DFT results

compound & system & method & remark & result \\
\hline
4H-silicon carbide & N-O pair (N$_{C}$–O$_{i}$), 4H polytype, charge 0, spin 1/2, on the quasi-cubic site of C, about Cs symmetry, nucleus: C with 4 Si at 1.88 to 1.91 Å, 3.51 Å from the atom with the most spin, mean of 2 alike & PBEsol on HSE06 geometries & this charge is never the stable one & isotropic ¹³C hyperfine coupling a 22.4 MHz; axial ¹³C hyperfine coupling b (A∥ = a + 2b) 0.22 MHz; net spin on the atom (in its Voronoi cell) 0.005 electrons \\
diamond (carbon) & Cl substitutional (ClC), charge +1, spin 1, about C2v symmetry, nucleus: C with 4 C at 1.52 to 1.55 Å, 2.25 Å from the atom with the most spin, mean of 4 alike & r2SCAN on HSE06 geometries & in a test radical the isotropic part was over 25% off the all-electron value & isotropic ¹³C hyperfine coupling a 18.6 MHz; axial ¹³C hyperfine coupling b (A∥ = a + 2b) 1.57 MHz \\